Calculated properties

LAK on r2SCAN geometries predicts that an O atom (bonded to 2 In and 1 Ga; 3.06 Å from the defect) at an O vacancy holding one H (charge -1; as H on metal; the missing O was bonded to 3 In and 1 Ga; nearest metals In at 1.6 Å, In at 1.8 Å, In at 2.2 Å, Zn at 3.5 Å and Ga at 3.6 Å) in a-InGaZnO4 (remark: such values missed their lab check; a learned potential made the glass; metals trap two of the electrons, and in HSE06 such forms are almost never as stable as charge +1) has a C_Q (e²qQ/h) of ¹⁷O of 4.19 MHz.